Q: What does r2SCAN+rVV10 give for C14H10AgN5O3S2 (P2/c, monoclinic)?
A: The nearest neighbours (C–H) is 1.08 Å, the nearest neighbours (O–N) is 1.25 Å, the nearest neighbours (C–N) is 1.32 Å, the nearest neighbours (C–C) is 1.36 Å, the nearest neighbours (C–S) is 1.73 Å and the nearest neighbours (Ag–N) is 2.18 Å.

Q: What does r²SCAN give for Cu5Au6Ga (P2/m, monoclinic)?
A: The nearest neighbours (Cu–Au) is 2.67 Å and the nearest neighbours (Au–Ga) is 2.69 Å.

Q: What does r²SCAN give for TmY2N3 (P-3m1)?
A: The nearest neighbours (Tm–N) is 2.41 Å and the nearest neighbours (Y–N) is 2.44 Å.

Task: estimate the r²SCAN result for Sr9In4 (I4/m).
Answer: nearest neighbours (Sr–In) 3.39 Å